First-principles data

We ran r²SCAN+rVV10 on copper vanadium selenide (Cu3VSe4) in #215 and found that its density is 5.47 g/cc, its E_hull (compound itself excluded from the hull) is -100 meV/atom and its E_coh is 4.07 eV per atom.